First-principles data

## gas-phase dissociation ZrF4(PMe3) → ZrF3(PMe3) + F
ωB97M-V//ωB97X-D3(BJ) results
remark: not checked against measurements
bond dissociation energy at 0 K: 6.69 eV

## CuAu-ordered Ga$_{0.5}$Al$_{0.5}$As (space group No. 115), carbon on the gallium site, an ordered alloy
DFT (r2SCAN) results
unpaired electron count at charge +1: 0.0
unpaired electron count at charge 0: 1
unpaired electron count at charge -1: 0.0
local magnetic moment on the C atom in charge state 0, within its PAW sphere: 0.14 Bohr magnetons

## Si2N2O (space group Cmc21), Al on Si's site next to a vacancy of N, charge -1, spin 1/2, about C1 symmetry, nucleus: Si with 1 O at 1.65 Å and 2 N at 1.74 to 1.76 Å, with the most spin
r²SCAN on HSE06 geometries results
N↑ − N↓ in the atom's Voronoi cell: 0.317 electrons

## TaI$_{3}$/ε-TaN(10$\bar{1}$1) (N-terminated surface)
rev-vdW-DF2 results
remark: this method missed its lab check on binding energies; some starts fell apart, so it may be short-lived
adsorption Gibbs free energy ΔG$_{ads}$(T, p) at T = 200 °C and p = 10 Pa, harmonic approximation: -5.22 eV
adsorption Gibbs free energy ΔG$_{ads}$(T, p) at T = 300 °C and p = 10 Pa, harmonic approximation: -4.91 eV
adsorption Gibbs free energy ΔG$_{ads}$(T, p) at T = 400 °C and p = 10 Pa, harmonic approximation: -4.61 eV

## pristine m-HfO$_{2}$($\bar{1}$11), ordered monolayer of the carboxylic acid C19H38O2 (R-COOH → RCOO* + H*, R = octadecyl, H* on a surface anion), 2.29 molecules per nm², 1 per cell
rev-vdW-DF2 results
remark: not checked against measurements
per-molecule reaction energy ΔE$_{r}$ (from the uncoated surface and gaseous reactant, ΔE$_{r}$ < 0 favorable): -3.89 eV
reaction energy per unit area relative to the uncoated surface and gas-phase molecules (negative = favorable): -8.9 eV/nm²

## gas-phase silylation reaction SnCl$_{4}$ + SiH$_{4}$ → Sn(SiH$_{3}$)Cl$_{3}$ + HCl
transition-state theory with Eckart tunneling on ωB97M-V//ωB97X-D3(BJ) results
remark: not checked against measurements
base-10 logarithm of the high-pressure-limit probability of reaction per collision at 100 °C: -31.7
base-10 logarithm of the high-pressure-limit probability of reaction per collision at 200 °C: -25.7
base-10 logarithm of the high-pressure-limit probability of reaction per collision at 300 °C: -21.7
base-10 logarithm of the high-pressure-limit probability of reaction per collision at 400 °C: -18.9

## H transfer from adsorbed Cp to the Co/Si-terminated CoSi(100) surface to form cyclo[CCHCHCHCH]* and H*
rev-vdW-DF2 results
remark: not checked against measurements
ΔE of reaction with adsorbates at infinite separation: 0.32 eV

## loss of AsH$_{3}$ from WCl$_{5}$(AsH$_{3}$) to give WCl$_{5}$ in the gas phase
B2GP-PLYP-D3(BJ)//ωB97X-D3(BJ) results
remark: not checked against measurements
bond dissociation energy at 0 K: 0.70 eV

## reactant complex of the gas-phase oxidative addition Rh(acac)(CO) + SiH2Cl2 → RhH(SiHCl2)(acac)(CO), singlet; acac: acetylacetonate
ωB97X-D3(BJ) results
length of the Si–H bond that is cleaved in the reaction: 1.47 Å
Mayer bond index of the Si-H bond that the reaction cleaves: 0.95
d(Rh–Si) for the bond formed by the reaction: 3.37 Å
MBO of the Rh–Si bond that forms in the reaction: 0.00
d(Rh–H) for the bond formed by the reaction: 3.83 Å
MBO of the Rh–H bond that forms in the reaction: 0.00

## gas-phase reaction GaH2(OiPr) → GaH2 + OiPr
a collision-limit estimate on ωB97M-V//PBE0-D3(BJ) results
remark: not checked against measurements
upper bound on log10(k∞/s⁻¹) at 200 °C: -25.0
upper bound on log10(k∞/s⁻¹) at 300 °C: -17.4
upper bound on log10(k∞/s⁻¹) at 400 °C: -12.1

## amorphous In2O3, O atom (bonded to 4 In; 3.48 Å from the defect) at an O vacancy holding one H (charge +1; as H on metal; the missing O was bonded to 4 In; nearest metals In at 2.0 Å, In at 2.1 Å, In at 2.4 Å, In at 2.4 Å and In at 3.7 Å)
HSE06 on r²SCAN geometries results
remark: such values missed their lab check; a learned potential made the glass
¹⁷O NMR quadrupolar coupling parameter C_Q: 3.25 MHz

## gaseous RhBr(CO), name: bromo(carbonyl)rhodium
ωB97M-V//ωB97X-D3(BJ) results
Br 4p contribution to the orbital from which the electron is removed in vertical ionisation: 81 %
Rh 4d contribution to the orbital from which the electron is removed in vertical ionisation: 14 %
RMS radius of the vertically ionized orbital: 1.8 Å